According to r²SCAN+rVV10//rev-vdW-DF2, the reaction HF* → F* + H* on Si-terminated IrSi(011) (axes b < a < c) precovered with 10.2 F per nm² (lateral cell area: 1.57 nm²) (remark: the same calculation in rev-vdW-DF2 missed its lab check on clean surfaces' barriers; the layer has a lower arrangement that the search missed; the surface itself rearranges; counts from the reactant's rearranged layer; the search may have missed a lower arrangement of the layer; may include a further rebuilding of the surface) has a TS energy vs. gas-phase reactant of 0.37 eV and a transition-state destabilization relative to the clean surface, both energies referenced to the gas (positive = less stable) of 0.67 eV.